crystal & symmetry & system & functional & remark & conduction-band effective mass [m_0] \\
\hline
Sr2Ca2SbBiO & I4mm & - & vdW-DF3-opt2 & - & 0.19 \\
monoclinic Cs$_2$HOCl & P2$_1$/m & - & r²SCAN+rVV10 & - & 0.40 \\
orthorhombic Cu$_4$Cd$_2$HfSnS$_8$ & Amm2 & - & vdW-DF & - & 0.20 \\
CsRb4I5 & Immm & - & HISS+SOC & - & 0.35 \\
tetragonal CaCu$_2$GeS$_4$ & I$\bar{4}$2m & - & SG4 & - & 0.22 \\
orthorhombic BeZnS$_2$ & Pmn2$_1$ & - & v2-sregTM & - & 0.40 \\
orthorhombic Ba$_2$SnO$_4$ & Ama2 & - & DFT (r2SCAN) & - & 0.43 \\
Hf3S2Se2Te2 & C2 & sheet, 1 layer & mBEEF & - & 0.37 \\
orthorhombic Li$_3$PTe$_4$ & Pmn2$_1$ & - & DFT (r2SCAN) & - & 0.61 \\
monoclinic N$_2$S$_3$Cl$_2$ & P2$_1$ & 2D sheet, thickness of 2 layers & HSE03 & - & 0.95 \\
tetragonal KTlTe$_2$ & I4/mcm & - & DFT (r2SCAN) & doubtful: the gap is so narrow that the bands may be inverted & 0.20 \\
tetragonal ordered VMo$_{0.5}$W$_{0.5}$O$_5$ & P$\bar{4}$ & - & DFT (r2SCAN) & doubtful & 1.10 \\